First-principles data

Within rev-vdW-DF2 with HSE06 band edges, a Ge-on-C substitution in 4H-SiC (Wyckoff site 2b, CN = 4 (Si), d$_{avg}$ = 1.88 Å, elemental reservoirs) (remark: not converged with the cell's size; not checked against measurements) is found to have a defect formation energy E^f for a mid-gap Fermi level of 4.66 eV and an energetically most favorable charge state, Fermi level halfway between VBM and CBM of 0.00 e.